DFT results

We ran PBEsol ΔSCF on r²SCAN+rVV10 geometries on a surface Hf atom (bonded to 4 O, and to 2 Cl of the adsorbate; 0.8 Å below the adsorbate-free surface's top heavy atom) beside intact adsorbed ZrCl4 on HfO2(001) (monoclinic, clean surface) (coverage = 0.95/nm2) (remark: its lab check passed, but had no case like this; the surface is metastable, as it has a lower form; partly dissociated, with a bond stretched by over 18%; a bond of the surface opens; less sure for a transition metal in a compound) and found that its ΔBE(Hf 4f7/2) vs. the substrate peak is 0.28 eV.